Simulation summary

| Formula | Functional | Result |
|---|---|---|
| WO3(001) deposited on Ba4Sb2O(001) | r²SCAN+rVV10 | work of interfacial separation 0.985 J/m^2; shortest interatomic distance across the interface 2.70 Å; interface dipole 2.54 eV |
| Cr2AlC(0001) deposited on Rh(111) | r²SCAN+rVV10 | work of interfacial separation 6.70 J/m^2; shortest interatomic distance across the interface 2.56 Å; work function of the film minus that of the substrate -0.337 eV |